Computed values

formula & symmetry & case & functional & remark & near-Fermi-level density of states (DOS, window half-width ≈ 0.4 eV) [states/eV per atom] \\
\hline
Ta$_4$Al$_5$ & I4/mmm & neutral Ta-site vacancy (VTa), cell size N$_{atoms}$ = 27 & PBEsol & - & 0.484 \\
Si8C7Ge & Pmm2 & - & LDA & - & 0.069 \\
V$_3$C$_2$ & R$\bar{3}$c & - & mBEEF & - & 0.549 \\
VZn$_2$Ga & P4/mmm & neutral vanadium antisite on the Zn site, cell size N$_{atoms}$ = 32 & HSE06 & - & 0.244 \\
Pt$_3$Cu$_2$Al$_3$ & P4mm & - & HSEsol & - & 0.282 \\
Sr$_2$Pt$_3$AuGa$_4$ & C222 & - & r2SCAN & - & 0.449 \\
PtNi$_5$Al$_6$ & P4/mmm & neutral Ni antisite on the Pt site (NiPt), cell size N$_{atoms}$ = 48 & PBEsol & - & 0.423 \\
HfTa$_3$C$_2$As$_2$ & P3m1 & Sn substitutional on As (SnAs) (next to 3 Hf and 3 Ta), on 1 of 8 sublattice sites & HSE06 & - & 0.211 \\
cubic Laves phase NbCo$_2$ & - & Be substitutional on Co (BeCo), on 1 of 16 sublattice sites & vdW-DF3-opt1 & - & 1.433 \\
1T-platinum ditelluride & - & Sc substitutional on Pt (ScPt), on 1 of 9 sublattice sites & MS1 & - & 0.361 \\
SrMg$_2$SnSi & I4mm & Ge substitutional on Sn (GeSn), on 1 of 5 sublattice sites & r2SCAN+SOC & - & 0.292 \\
LaRhGa$_5$ & P4/mmm & neutral B in an interstitial position (B$_{\mathrm{i}}$), cell size N$_{atoms}$ = 28 & HSE06 & - & 0.277 \\
HfTiAuCu & P4mm & Co substituting for Cu, 12.5% Co & HISS & - & 0.420 \\
K$_2$WCl$_4$Br$_2$ & I4/m & Mo substitutional on W (MoW), on 1 of 4 sublattice sites & PBEsol & doubtful: the cells may be in different spin or electronic states, so their differences needn't come from the stated change & 0.386 \\
ZrNbCu2Si4 & P4mm & Ti substituting for Zr, 1 in 4 & HISS & - & 0.153 \\
Mg$_4$IrRhSn$_2$ & P$\bar{6}$m2 & neutral Sn-site vacancy (VSn) (next to 3 Rh), cell size N$_{atoms}$ = 32 & HSE03 & - & 0.382 \\